First-principles data

A sheet of TiMoSe4 was studied in DFT-PBE, where its E_vac − EF equals 5.58 eV.

the FeSeS(100) surface in Pmn21, #31 (8.6-Å-thick slab) was studied in DFT-PBEsol (remark: doubtful), where its E_vac − EF equals 5.04 eV.

the NaCl-type LuN(001) surface (14.3-Å-thick slab) was studied in DFT-PBE, where its E_vac − EF equals 3.11 eV.

Within DFT-r2SCAN, the Ni2In3(0001) surface in P-3m1, #164 (15.8-Å-thick slab) is found to have an E_vac − EF of 4.31 eV.

the CrSb2(010) surface in Pnnm, #58 (13.5-Å-thick slab) was studied in DFT (LDA), where its E_vac − EF equals 4.72 eV.

the NiSi(010) surface in Pmmn, #59 (4.9-Å-thick slab) was studied in AM05, where its E_vac − EF equals 4.44 eV. Experiment gives NiSi (Pnma) a work function of 4.82 eV.

the HfZr2N3(001) surface in I4/mmm, #139 (20.6-Å-thick slab) was studied in DFT-r2SCAN, where its E_vac − EF equals 1.95 eV.

Within DFT-PBEsol, the G-phase MnAl12(001) surface (7.4-Å-thick slab) is found to have an E_vac − EF of 4.02 eV.

Within DFT-PBE, the ZrTi2O(100) surface in Cmmm, #65 (11.7-Å-thick slab) is found to have an E_vac − EF of 3.85 eV.

the TiW(010) surface in Cmmm, #65 (13.7-Å-thick slab) was studied in PBE+rVV10L, where its E_vac − EF equals 4.69 eV.

Within DFT-PBE, the FePt2Ni4(11-20) surface in R-3m, #166 (6.6-Å-thick slab) is found to have an E_vac − EF of 4.70 eV.

The (11-20) surface of Ni3N in P6322 (11.5 Å film) was studied in DFT-PBE, where its E_vac − EF equals 4.54 eV.